DFT results

Within GGA-PBEsol, Cd substituting for Sc in Sc2SbBi in P63/mmc (1 out of 16) is found to have an electronic DOS in a window of about ±0.4 eV centered on the Fermi energy of 0.297 states/eV per atom.